Compound  Method  Result
YPt3 on InAs(001)  r2SCAN meta-GGA  areal energy density of the interface 0.28 J m-2
BaZrO3(110) grown on BaCeO3(001)  r²SCAN+rVV10 with HSE06 band edges  VBM of the film relative to the substrate -0.44 eV; CBM of the film relative to the substrate 0.34 eV